Calculated properties

Ti6InBi (Pm-3) by r²SCAN => net magnetic moment 0.9 μB per atom
Rh (Fm-3m) by r²SCAN => net magnetic moment 0.0 μB per atom